DFT results

Crystal  Space group  Theory  Remark  Result
ordered Mg0.4Hg0.2Zn0.4Te  R3m  r2SCAN+D4  -  directionally averaged hole effective mass (harmonic mean) 0.272 mₑ
Sr2BiSbO6  R-3  GGA-PBEsol  -  directionally averaged hole effective mass (harmonic mean) 1.187 mₑ; GH 41.67 GPa; E_Hill 112.5 GPa; C11 220.1 GPa; C12 108.5 GPa; C13 75.64 GPa
LiZnPO4  I-4  GGA-PBEsol  -  directionally averaged hole effective mass (harmonic mean) 2.712 mₑ; GH 28.08 GPa; E_Hill 73.85 GPa; C11 93.48 GPa; C12 41.88 GPa
ordered Ba0.5Sr0.5SeO3  R-3  GGA-PBEsol  -  directionally averaged hole effective mass (harmonic mean) 2.238 mₑ; GH 20.85 GPa; E_Hill 54.83 GPa; C11 103.3 GPa; C12 48.37 GPa
Sb2OSTe  C2/m  r2SCAN+D3(BJ)  -  directionally averaged hole effective mass (harmonic mean) 0.341 mₑ; largest normal-mode wavenumber at the simulation cell's Brillouin-zone center 580.9 cm^-1
ordered CdPbSe0.5Te1.5  R3m  GGA-PBEsol  -  directionally averaged hole effective mass (harmonic mean) 0.630 mₑ
Cs3KH4  Cmmm  DFT-LDA  doubtful  directionally averaged hole effective mass (harmonic mean) 0.554 mₑ
CsSbS2  R-3m  GGA-PBEsol  -  directionally averaged hole effective mass (harmonic mean) 0.610 mₑ; GH 24.09 GPa; E_Hill 60.83 GPa; C11 73.77 GPa; C12 19.67 GPa